Simulation summary

crystal  space group  functional  result  experiment
yttrium magnesium sulfide Y4MgS7  Cm, monoclinic  r2SCAN meta-GGA  theoretical density 3.78 g/cc; energy above the convex hull of competing phases 24 meV/atom; cohesive energy 5.50 eV atom⁻¹  -
barium uranium sulfide Ba2US6  P4_2/nmc, tetragonal  DFT (PBE)  theoretical density 4.96 g/cc; energy above the convex hull of competing phases -12 meV/atom; cohesive energy 4.63 eV atom⁻¹; N(EF) 0.78 per eV per atom  -
sodium copper iron oxide NaCuFe2O4  Pc, monoclinic  r2SCAN meta-GGA  theoretical density 4.41 g/cc; energy above the convex hull of competing phases 53 meV/atom; cohesive energy 4.68 eV atom⁻¹  -
barium thorium oxide BaThO3  R-3c, rhombohedral  r2SCAN meta-GGA  theoretical density 7.54 g/cc; energy above the convex hull of competing phases 19 meV/atom; cohesive energy 6.92 eV atom⁻¹  BaThO3 (perovskite type): density = 7.68 g/cm³ (X-ray cell volume)
rock-salt HgTe  Fm-3m  r2SCAN+D4  theoretical density 9.80 g/cc; energy above the convex hull of competing phases 122 meV/atom; N(EF) 0.61 per eV per atom  HgTe (F-43m): density = 8.17 g/cm³
potassium silver sulfide KAgS  I4/mmm, tetragonal  DFT (PBE)  theoretical density 2.84 g/cc; energy above the convex hull of competing phases 18 meV/atom; cohesive energy 2.86 eV atom⁻¹  -
lithium nickel oxide LiNiO2  P2_1/c, monoclinic  r2SCAN+rVV10  theoretical density 4.92 g/cc; energy above the convex hull of competing phases 1 meV/atom; cohesive energy 4.65 eV atom⁻¹  LiNiO2 (layered, R-3m): density = 4.7 g/cm³
CdMoTeO6  P-421m  r2SCAN meta-GGA  theoretical density 5.63 g/cc; energy above the convex hull of competing phases -1 meV/atom; cohesive energy 4.52 eV atom⁻¹  density = 5.59 g/cm³ (tetragonal, directly measured density)
titanium technetium oxide TiTcO4  C2/m, monoclinic  r2SCAN+U  theoretical density 5.43 g/cc; energy above the convex hull of competing phases 10 meV/atom  -
KGd2Cl4F3  Cmmm  r2SCAN meta-GGA  theoretical density 3.81 g/cc; energy above the convex hull of competing phases 55 meV/atom; cohesive energy 4.90 eV atom⁻¹  -
Sn  C2/m, monoclinic  r2SCAN meta-GGA  theoretical density 5.36 g/cc; cohesive energy 3.19 eV atom⁻¹; N(EF) 0.024 per eV per atom  Sn (I41/amd): cohesive energy = 3.12 eV per atom (heats of formation); Sn (β (white), I41/amd): density = 7.31 g/cm³ (293 K)
LaYFe4  F-43m  r2SCAN meta-GGA  theoretical density 7.27 g/cc; energy above the convex hull of competing phases 150 meV/atom; cohesive energy 4.32 eV atom⁻¹; N(EF) 0.80 per eV per atom  -